DFT results

According to HSE06 + SOC, the In0.125Al0.875As/GaAs0.875Sb0.125 heterojunction, pseudomorphic on GaAs(001) has an electron barrier from the first layer into the second of -0.169 eV, a hole barrier from the first layer into the second of -0.644 eV, a calculated first layer's gap of 1.869 eV and a calculated second layer's gap of 1.057 eV.
According to HSE06 + SOC, the Al0.4375Ga0.5625P/In0.4375Al0.5625As0.25P0.75 heterojunction, pseudomorphic on AlAs0.6875P0.3125(001) has an electron barrier from the first layer into the second of 0.161 eV, a hole barrier from the first layer into the second of -0.031 eV, a calculated first layer's gap of 1.903 eV and a calculated second layer's gap of 2.032 eV.
According to HSE06 + SOC, the Al0.0625Ga0.9375As0.5625P0.4375/In0.25Ga0.75P heterojunction, pseudomorphic on GaAs(001) has an electron barrier from the first layer into the second of -0.029 eV, a hole barrier from the first layer into the second of 0.213 eV, a calculated first layer's gap of 1.735 eV and a calculated second layer's gap of 1.919 eV.
At the a dielectric-dependent hybrid + SOC level, KNbO3/La0.5Bi0.5ScO3 on PrScO3(001) (remark: this method failed a lab check: barrier for electrons) shows an electron barrier from the first layer into the second of 1.656 eV.
According to a dielectric-dependent hybrid + SOC, β-In0.25Ga1.75O3/β-Al1.5In0.5O3 on β-Al1.5In0.5O3(−201) has an electron barrier from the first layer into the second of 1.038 eV, a calculated first layer's gap of 4.863 eV and a calculated second layer's gap of 6.111 eV.
At the HSE06 + SOC level, the Hg0.375Mg0.625Te/Hg0.625Mg0.375Te heterojunction, pseudomorphic on Cd0.5625Mg0.4375Te(001) shows an electron barrier from the first layer into the second of -0.395 eV, a hole barrier from the first layer into the second of -0.268 eV, a calculated first layer's gap of 1.446 eV and a calculated second layer's gap of 0.783 eV.
According to a dielectric-dependent hybrid + SOC, the NaTaO3/LaAlO3 heterojunction, pseudomorphic on NaTaO3(001) (remark: this method failed a lab check: barrier for electrons) has an electron barrier from the first layer into the second of 1.320 eV.
According to HSE06 + SOC, ZnSe/Hg0.3125Mg0.6875S on GaAs(110) has an electron barrier from the first layer into the second of -0.442 eV, a hole barrier from the first layer into the second of 0.715 eV, a calculated first layer's gap of 2.318 eV and a calculated second layer's gap of 2.590 eV.
At the a dielectric-dependent hybrid + SOC level, the K0.5Na0.5Ta0.75Sb0.25O3/Sr0.5Pb0.5Hf0.5Ge0.5O3 heterojunction, pseudomorphic on NdGaO3(001) (remark: this method failed a lab check: barrier for electrons) shows an electron barrier from the first layer into the second of 0.916 eV.
According to HSE06 + SOC, the MgS0.5Se0.5/MgSe heterojunction, pseudomorphic on InP(001) has an electron barrier from the first layer into the second of -0.065 eV, a hole barrier from the first layer into the second of -0.200 eV, a calculated first layer's gap of 3.788 eV and a calculated second layer's gap of 3.524 eV.
At the HSE06 + SOC level, the In0.5625Al0.4375As0.375Sb0.625/InAs heterojunction, pseudomorphic on InAs(001) shows an electron barrier from the first layer into the second of -0.908 eV, a hole barrier from the first layer into the second of 0.338 eV, a calculated first layer's gap of 0.870 eV and a calculated second layer's gap of 0.300 eV.
At the a dielectric-dependent hybrid + SOC level, LaScO3/La0.5Y0.5Al0.25Sc0.75O3 on NdScO3(001) (remark: this method failed a lab check: barrier for electrons) shows an electron barrier from the first layer into the second of 0.155 eV.